DFT results

Compound; Case; Theory; Remark; Total energy minus that of the polar structure [meV per 5-atom cell]
an α-In2Se3-type monolayer of GaInSeTe2 (Te-Ga-Se-In-Te from the bottom); the polar form is the one with its fourfold metal below, in a form with the polarity reversed, on its own relaxed lattice; DFT-LDA; "not checked against measurements; the gap closes away from the polar form, so it's sensitive to the k-mesh"; 443.45